Computed values

Formula	Space group	Method	Result
NaTiF$_5$	Immm	GGA-PBEsol	E$_f$ -3.27 eV/atom
Nd2Ti2O5Se2	I4/mmm	r²SCAN	static k value 165.3
BiGa$_2$Se$_4$	P4/nnc	r2SCAN+rVV10	E$_f$ -0.63 eV/atom
Ba$_2$AlSbO$_6$	Fm$\bar{3}$m	r²SCAN	ρ 6.81 g/cm³; formation energy ΔE$_{cp}$ relative to the most competing phases 14 meV per atom; atomization energy per atom 5.43 eV/atom